Calculated properties

Pb$_{3}$S$_{2}$Te in P$\bar{3}$m1 was studied in PET-MAD-S 1.6 (machine-learned potential) (remark: without LO-TO splitting), where its highest phonon wavenumber at q = 0 (without LO–TO splitting) equals 211 cm^-1.
Within GGA-PBE, Au3InSn in P2/m (on the lattice of Au3InBi) is found to have a computed band gap of 0.00 eV.
SnSi$_{2}$Ge$_{3}$ in Imm2 (+1.2% biaxial strain in the (001) plane) was studied in GGA-PBEsol, where its computed direct band gap equals 0.503 eV.
Within TPSS, ε-FeSi (+1% biaxial strain in the (111) plane) is found to have a volume of 10.9 Å³ per atom.
L12 ScGa3 in Pm-3m was studied in PET-OMat-S (machine-learned potential), where its Hill-averaged shear modulus G$_{H}$ equals 34.97 GPa, its E$_{Hill}$ equals 90.35 GPa, its elastic stiffness coefficient c$_{11}$ equals 126.0 GPa, its elastic stiffness coefficient c$_{12}$ equals 45.50 GPa, its elastic stiffness coefficient c$_{44}$ equals 31.83 GPa and its Poisson's ratio from the Hill-averaged bulk and shear moduli equals 0.292.
Pb$_{2}$MgS$_{2}$Se in P3m1 was studied in GGA-PBEsol, where its effective mass of electrons equals 0.26 m0.
YSc$_{7}$N$_{8}$ in P4/mmm was studied in DFT-LDA, where its computed band gap equals 0.00 eV.
Within SevenNet-l3i5 (machine-learned potential), TiSiC2 in P3m1 is found to have a heat of formation of -0.15 eV atom⁻¹.